Task: estimate the hybrid DFT (HSE06) result for a Zn-for-Cd substitution in CdCu₂GeS₂Se₂ [C2, monoclinic] (1 out of 4).
Answer: computed largest energy gap near the Fermi level 1.282 eV and computed ε(lowest unoccupied) − ε(highest occupied) 1.282 eV